Calculated properties

CoIrIn4 (No. 97) was studied in MACE-MPA-0 (machine-learned potential), where its enthalpy of mixing ΔH_mix from the I4/mcm end members IrIn2 and CoIn2 equals -7.222 meV atom⁻¹.

A two-dimensional structure of Hf2TaS3Se3 (No. 146) (2 layers) was studied in r²SCAN+rVV10 (remark: doubtful), where its work function Φ equals 5.04 eV.